Simulation summary

Within WC, a sheet of MgGeI4 (on the lattice of CdGeI4) is found to have a theoretical band gap of 2.4 eV.
Mg3Pb3Zn2S8 (C2/m) was studied in DFT-PBE (remark: doubtful), where its mean electron effective mass equals 0.32 m_e.